Calculated properties

bare (010) surface of NiSi (space group Pnma, b < a and b < c), Ge atom (bonded to 4 Cl, and to Si of the surface) of intact adsorbed GeCl4, adsorbed at a surface density of 0.89 × 10¹⁴ per cm²
functional: RPBE ΔSCF on r2SCAN+rVV10 geometries
remark: its lab check passed, but had no case like this; the thin slab distorts; the surface is metastable, as it has a lower form; partly dissociated, with a bond stretched by over 18%; a 3p hole stands in for the 3d one; at best metastable, as a reacted form is lower
Ge 3d5/2 core-level binding energy relative to E$_F$ (calibrated against one experimental peak): 30.44 eV

metathesis reaction WH$_3$F$_3$ + AlH$_3$ → WH$_4$F$_2$ + AlH$_2$F in the gas phase
functional: CCSD(T)//ωB97X-D3(BJ)
remark: not checked against measurements
enthalpy of reaction at 298 K: -70.1 kJ mol⁻¹

O/1T-PtSe$_2$ monolayer (single adatom)
functional: transition-state theory on r2SCAN+rVV10
remark: this method missed its lab check on barriers; the prefactor is assumed, and may be tenfold off
hopping rate per path in the easiest direction at 25 °C: 1.3e-09 s⁻¹
hopping rate per path in the easiest direction at 100 °C: 3.7e-05 s⁻¹
hopping rate per path in the easiest direction at 250 °C: 4.8 s⁻¹
hopping rate per path in the easiest direction at 400 °C: 3500 s⁻¹

rutile germanium(IV) oxide in P4$_2$/mnm, pair made of interstitial H and Al replacing Ge (H$_{\mathrm{i}}$–Al$_{\mathrm{Ge}}$), charge 0, C1 symmetry, local vibrational mode: the highest of 4, mainly a stretch of O-H
functional: DFT (r2SCAN)
mode kinetic energy fraction on the defect H: 0.94
mode kinetic energy fraction on O at 0.98 Å from the defect's H: 0.06
angle between the c axis and the displacement of the defect H atom: 89 deg

aqueous cleavage of the Si-N bond of Si(OH)$_2$F-NHSiH$_3$ (a cluster model of silicon nitride) by the HO$_2$⁻ anion with its O-O bond intact, microsolvated by 3 extra waters, 1 mol/L etchant, associative route
functional: PBE0-D3(BJ)/SMD//B3LYP-D4
remark: this method missed its lab check
relative Gibbs energy of the pre-reactive complex (25 °C, separated reactants as zero): -25.3 kJ mol⁻¹
G(TS1) − G(separated reactants) for Si–O formation at 25 °C: 11.3 kJ mol⁻¹
G$_{rel}$ of the 1st intermediate (adduct, T = 25 °C, referenced to separated reactants): -12.8 kJ mol⁻¹
ΔG of the second intermediate vs. separated reactants (adduct, 25 °C): 8.9 kJ mol⁻¹
Gibbs free energy change from the isolated reactants to transition state 3 (silicon–nitrogen bond scission) at 25 °C: 21.6 kJ mol⁻¹
G$_{rel}$ of the product complex (25 °C, reference: infinitely separated reactants): -33.9 kJ mol⁻¹

single Ni adatom at a densely packed step edge of Nb(110)
functional: transition-state theory on PBEsol
remark: the same calculation in r2SCAN+rVV10 missed its lab check on barriers
rate constant k(25 °C) per path for descent of the step by hopping: 3.7e-06 s⁻¹
rate constant k(100 °C) per path for descent of the step by hopping: 0.013 s⁻¹
rate constant k(250 °C) per path for descent of the step by hopping: 150 s⁻¹
rate constant k(400 °C) per path for descent of the step by hopping: 27000 s⁻¹

perovskite BaTiO3 with 1 Bi for Ba and 1 Li for Ba in 8 formula units, lowest arrangement found, stress-free, space group P4mm, pseudocubic axes a ≤ b ≤ c
functional: PBEsol on r2SCAN+rVV10 geometries
remark: not checked against measurements
average barium Born charge along a: 2.77 e
bb component of the Born effective charge tensor averaged over Ba sites: 2.77 e
mean cc component of the Born effective charge tensor of Ba: 2.84 e
average lithium Born charge along a: 1.07 e
bb component of the Born effective charge tensor averaged over Li sites: 1.07 e
mean cc component of the Born effective charge tensor of Li: 1.10 e

hydrogen-passivated (2×1) reconstruction of the silicon (001) surface, outside the reaction site, reaction GeCl4(g) → GeCl3* + Cl* (dissociative adsorption) at neighbouring atoms of two dimers in one row (bare Si and bare Si), 2.36 nm² supercell
functional: RPBE//r2SCAN+rVV10
remark: not checked against measurements
adsorption energy before reaction (negative if bound): 0.22 eV
reaction energy from separated reactants to product: -2.43 eV